Calculated properties

compound, space group, system, theory, result
La6MgCo2, "Immm, #71", -, "r2SCAN, with independent particles", k_film(193 nm) 1.74; thin-film refractive index (n) at λ = 193 nm 0.77
Li13Ni6Ge5O21F3, "Cm, #8", -, r2SCAN, formation energy -2.0 eV atom⁻¹
Tl2AgGa3Al4S12, P1, -, r2SCAN, G 16 GPa; E 39 GPa
Y3MgAs3Te, "I-43m, #217", -, r2SCAN, volume 25 Å^3/atom
spinel MgRh2O4, -, "temperature: 300, mass of: Rh, mass: 27.0", "Boltzmann equation in r2SCAN, with Rh's mass set to 27", "κl,avg (300 K, BTE, r2SCAN, mass of one element modified) 55.12 W/mK; largest principal value of the r2SCAN BTE lattice thermal conductivity tensor at 300 K with the mass of one element artificially altered 55.12 W/mK; κ_lat along the lowest-conductivity axis (T = 300 K, BTE, r²SCAN, mass of one atomic species changed) 55.12 W/mK; ratio of κph along the most conductive direction to that along the least conductive at 300 K with one element assigned a different mass (Boltzmann transport, r²SCAN meta-GGA) 1.00; direction-averaged κL at 300 K without isotope scattering (r2SCAN phonon BTE, modified atomic mass for one element) 56.11 W/mK; mean relative phonon linewidth at 300 K (BTE, r2SCAN, one element's mass changed) 0.46 %"
CsLiYTe3, "Cmcm, #63", -, "r2SCAN, from the optical spectrum", intraband plasma frequency 1.81 eV
Pb3BiNiNb3O13, "P1, #1", -, r2SCAN, ρ 7.63 g/cc; energy relative to competing phases 29 meV atom⁻¹; cohesive energy 5.53 eV atom⁻¹
TlRuI3(001), "Pnma, #62", -, r2SCAN+rVV10, VBM depth below vacuum 4.6 eV
Ti2PoO6, C2, -, HSE06, calculated band gap Eg 3.2 eV
Cu2TiVMo2O12, "P1, #1", -, r2SCAN, "maximum local moment m_max 0.47 μ_B; magnetisation μ0M 0.06 T; spin polarization ratio at the Fermi energy (absolute value) 100 %; lowest energy among non-FM spin configurations, referenced to FM 16 meV per magnetic atom"
2H-CuAlO2, -, -, TASK, "excess of the minimum direct energy gap over Eg (DFT, TASK functional) 0.57 eV"
Cd5SeS4, "R3m, #160", -, r2SCAN+rVV10, formation energy -0.8 eV atom⁻¹